Calculated properties

Formula, Theory, Remark, Result
L12 CuAu3(100)/cubic GaSb(100) interface, r2SCAN+rVV10, this method failed a lab check: work of separation, interfacial work of separation 1.66 J m-2
cubic SrMnO3(100)/NaCl-type LuN(100) heterointerface, r2SCAN+rVV10 with HSE06 band edges, -, valence band discontinuity ΔE_v (positive if higher in SrMnO3) -0.97 eV; conduction band discontinuity ΔE_c (positive if higher in SrMnO3) -0.09 eV
monoclinic NdSe2(100)/orthorhombic BaTiO3(100) interface, r2SCAN+rVV10, -, interfacial work of separation 0.80 J m-2; shortest distance across the interface 2.75 Å; interface dipole potential -0.78 eV
CdTe(110)–ErSi interface, r2SCAN with HSE06 band edges, this method failed a lab check: a barrier's change between two contacts on one III–V crystal; this method failed a lab check: a barrier's change between two nitrides or other such compounds on Si or Ge; 4f levels left out, barrier height Φ_Bn -0.16 eV; barrier height Φ_Bp 1.40 eV
Cr(110) on NaF(110) (rock salt structure), r2SCAN+rVV10, this method failed a lab check: a work of adhesion's change between two substrates, "interfacial work of separation 0.91 J m-2; min(W_sep, 2γ_metal) 0.91 J m-2; wetting angle θ 135 degrees"
P63/mmc Ti2AlN(0001) on P-1 HfZrO4(001) [baddeleyite (001)], r2SCAN+rVV10 with HSE06 band edges, this method failed a lab check: a barrier's change between two metals on one substrate, barrier height Φ_Bn 0.74 eV; barrier height Φ_Bp 4.63 eV
β-W(110)/tetragonal CdZnTe2(112) [zincblende (110)] interface, r2SCAN+rVV10, -, shortest distance across the interface 2.65 Å; interface dipole potential 0.26 eV
PdSn3 on Ge(001), r²SCAN, -, interfacial energy 0.61 J m-2
InP(100)–Mo2N interface, r²SCAN, -, interfacial energy 0.69 J m-2
orthorhombic Ba2PdF6(100) contacted by cubic Cu3Au(100), r2SCAN+rVV10 with HSE06 band edges, this method failed a lab check: a barrier's change between two metals on one substrate, barrier height Φ_Bn 1.05 eV; barrier height Φ_Bp 2.98 eV
TiN(001) on TaN-ended Ta2N(−12−11) (ε-Fe2N structure), r2SCAN+rVV10, -, "interfacial work of separation 3.26 J m-2; min(W_sep, 2γ_metal) 3.26 J m-2; wetting angle θ 34 degrees; interface distance d_int 2.07 Å"
"crystalline IrZn electrode on amorphous HfO2, with 7 interfacial O atoms per nm²", r²SCAN, a learned potential made the glass, separated-electrode WF 5.100 eV; unrelaxed W_sep 2.758 J m-2